DFT results

In2Al2P3N (space group Pmm2) / r2SCAN meta-GGA / E_f -0.46 eV atom⁻¹
ordered CaAuAs0.25P0.75 (space group Fmm2) / r2SCAN+SOC / E_f -1.00 eV atom⁻¹
KAuH2 (space group R-3m) / DFT-LDA (remark: doubtful: it relaxed to a cell whose proportions differ from the given one's by over 8%) / E_f -0.24 eV atom⁻¹
TiPd5P (space group P4/mmm) / TPSS (remark: doubtful: it includes the strain energy of another functional's geometry) / E_f -0.57 eV atom⁻¹
Cs2Ba2BiSb (space group P-4m2) / DFT-LDA / E_f -0.66 eV atom⁻¹
ordered CdIn1.5Al0.5O4 (space group R-3m) / WC (remark: doubtful: it includes the strain energy of another functional's geometry) / E_f -1.73 eV atom⁻¹
ZrPt2Se4Te2 (space group P3m1) / TM (remark: doubtful: it includes the strain energy of another functional's geometry) / E_f -0.62 eV atom⁻¹
ordered TiSSe0.5Te0.5 (space group P3m1) / rVV10 / E_f -1.14 eV atom⁻¹